Simulation summary

| compound | symmetry | method | result |
|---|---|---|---|
| MnAg₂F₈ | No. 12 | r2SCAN+U | critical temperature for antiferromagnetic order 33 K; mean-field estimate of the ordering temperature 75 K; Curie–Weiss θ -27 K; width of the magnon spectrum 40 meV; maximum spin-wave velocity 6.7 km s⁻¹; smallest spin wave velocity 2.0 km s⁻¹ |
| Zr₄SiAs | No. 124 | DFT-r2SCAN | unscreened Drude plasma frequency ħω_p 3.35 eV; smallest principal Drude plasma energy ħω_p 1.95 eV; energy of the lowest-lying plasmon 17.80 eV; absorptance averaged over the solar spectrum in the opaque limit 44 %; luminous transmittance T_lum for a 10 nm thin film 24 %; spectral width of the indefinite-permittivity range 0.00 eV |
| SnGaMg₂La | No. 107 | DFT-r2SCAN | n(Ga 4p) per atom summed over filled states 3.0; occupied Ga 4p band center relative to the Fermi level -2.20 eV; n(Sn 5s) per atom summed over filled states 1.4; occupied Sn 5s band center relative to the Fermi level -7.81 eV; n(Sn 5p) per atom summed over filled states 3.5; occupied Sn 5p band center relative to the Fermi level -2.51 eV |
| CuTiGeAs | No. 129 | DFT-r2SCAN | bulk modulus K 123 GPa |
| GaRaSiH | No. 156 | DFT-r2SCAN | energy above the hull (EAH) 16 meV atom⁻¹; crystal binding energy relative to isolated atoms 3.25 eV/atom; D_calc 6.09 g/cc; E_form (SOC) -0.429 eV/atom |
| Cr2TiO5 | Cmcm | r2SCAN with spin–orbit coupling | μ_orb of Cr (spins ∥ b) -0.026 Bohr magnetons; μ_orb of Ti (spins ∥ b) -0.002 Bohr magnetons; Cr orbital moment for magnetization along the a axis -0.025 Bohr magnetons; Ti orbital moment for magnetization along the a axis -0.002 Bohr magnetons |
| CaPdSi3 | I4mm | DFT-r2SCAN | imaginary dielectric function ε_2 (interband only) at 0.5 eV 53; imaginary dielectric function ε_2 (interband only) at 0.75 eV 63; imaginary dielectric function ε_2 (interband only) at 1 eV 43; imaginary dielectric function ε_2 (interband only) at 1.25 eV 26; imaginary dielectric function ε_2 (interband only) at 1.5 eV 14; imaginary dielectric function ε_2 (interband only) at 2 eV 13 |
| AuAg₃La₄ | No. 25 | DFT-r2SCAN | imaginary dielectric function ε_2 (interband only) at 3 eV 7.4; imaginary dielectric function ε_2 (interband only) at 5 eV 4.6 |
| La2CoGe | P21/m | DFT-r2SCAN | minimum cobalt–germanium bond distance d_min 2.65 Å; minimum lanthanum–cobalt bond distance d_min 3.07 Å |
| 2H-VS₂ | - | DFT-HSE06 | theoretical smallest valence-to-conduction band separation at the same k-point 0.88 eV |
| Y₆As₂Te₃S | No. 12 | r2SCAN+rVV10 | partial DOS of Y 4d states at E_F per eV and Y atom 0.55; partial DOS of As 4s states at E_F per eV and As atom 0.005; partial DOS of As 4p states at E_F per eV and As atom 0.051; partial DOS of Te 5s states at E_F per eV and Te atom 0.004; partial DOS of Te 5p states at E_F per eV and Te atom 0.072; partial DOS of S 3p states at E_F per eV and S atom 0.044 |
| HfNiP | Pnma | DFT-r2SCAN | avg. Bader vol. (Hf) 12.8 Å^3; avg. Bader vol. (Ni) 11.7 Å^3; avg. Bader vol. (P) 16.6 Å^3 |